DFT (LDA) gives a neutral zinc antisite on the nickel site (Zn_Ni) in Ni2ZnSe4 (I4_1/amd, tetragonal) (28-atom cell, from the pure elements) (remark: doubtful: it includes the strain energy of another functional's geometry) a ΔE_f of -0.38 eV. optB86b-vdW gives a (100)-oriented surface of Rh2Ti (Pnma, orthorhombic) (10.5 Å film) a work function Φ of 4.42 eV. DFT-PBEsol predicts that Mn2AgSnSe4 (I-42m) has a D(E) averaged from about 0.4 eV below to about 0.4 eV above E_F of 0.333 states/eV per atom and a maximum atom-resolved spin moment of 3.889 Bohr magnetons. DFT-r2SCAN predicts that U3O8 (Cmmm, orthorhombic) has a net spin moment of 0.18 μ_B/atom. TASK predicts that a (010)-oriented surface of IrSiTe (P2_1/c, monoclinic) (9.4 Å film) has an ionization energy of 4.90 eV. HSE12 predicts that a substitutional lead impurity at the aluminum site (Pb_Al) in Al2AuCa (Cmcm, orthorhombic) (1 in 16) has a D(E) averaged from about 0.4 eV below to about 0.4 eV above E_F of 0.231 states/eV per atom. DFT (LDA) gives PtBaSi3 (I4mm, tetragonal) a D(E) averaged from about 0.2 eV below to about 0.2 eV above E_F of 0.345 states/eV per atom. HSEsol gives Co4Pd (R-3m) (remark: doubtful: the cells may be in different spin or electronic states, so their differences needn't come from the stated change) a net spin moment of 1.65 μ_B/atom.